DFT results

| formula | space group | method | remark | formation enthalpy [eV/atom] | measured |
|---|---|---|---|---|---|
| CdPt2 | Fd-3m | PET-OMAD-S (machine-learned potential) | - | -0.17 | - |
| K2PNO6 | Pm | SevenNet-0 (machine-learned potential) | - | -1.56 | - |
| MgSn2GeO4 | Cm | rev-vdW-DF2 | - | -1.65 | - |
| LuGa2AlO6 | R3 | DFT (PBEsol) | - | -2.67 | - |
| InB3P4 | P-43m | DFT (PBE) | - | 0.06 | - |
| Cd6HgTe7 | R3m | DFT-LDA | - | -0.26 | - |
| Ag2PbGeS4 | Ama2 | PET-MAD-S 1.6 (machine-learned potential) | - | -0.30 | Ag2PbGeS4 (phase not stated): formation enthalpy = -303.6 kJ/mol (298 K, saturated solid solution based on the compound, extrapolated from 240-290 C, EMF) |
| Sr2ZrTiO6 | Pmna | DFT (PBE) | - | -3.17 | - |
| molybdenum diarsenide | Pa-3 | optB88-vdW | doubtful: it includes the strain energy of another functional's geometry | 0.36 | - |
| MgSiCSe | R3m | DFT-LDA | - | 0.19 | - |
| InGa5Al2P8 | Cm | DFT (PBE) | - | -0.43 | - |
| Cu2GaAlS4 | I-4 | DFT (PBE) | - | -0.70 | - |
| HfTi3N4 | P-6m2 | SCAN | doubtful: it includes the strain energy of another functional's geometry | -1.85 | - |
| Pb2ZrSnO6 | P4/mmm | DFT (PBEsol) | - | -2.04 | - |
| HgZnTe2 | P3m1 | SevenNet-0 (machine-learned potential) | - | -0.33 | - |
| GaAlAsSb | P3m1 | DFT (PBEsol) | - | -0.23 | - |